Within DFT-PBE, CaF2-type cobalt disilicide ((001) in-plane biaxial strain of +2.4%, no out-of-plane cell relaxation) (remark: without LO-TO splitting) is found to have a top zone-centre optical mode of 308 cm⁻¹.
Within DFT (LDA), PtNiSi2 (Pmc21) is found to have an electronic DOS in a window of about ±0.2 eV centered on the Fermi energy of 0.256 states/eV per atom.
Within DFT-PBEsol, GeSi3O8 (C2, monoclinic) (-1% uniaxial strain parallel to [010]) is found to have an atomic volume of 14.6 Å³/atom.
Within DFT (LDA), ZnMgO2 (R-3m, rhombohedral) ((0001) in-plane biaxial strain of -1.5%, no out-of-plane cell relaxation) (remark: without LO-TO splitting) is found to have a top zone-centre optical mode of 574 cm⁻¹.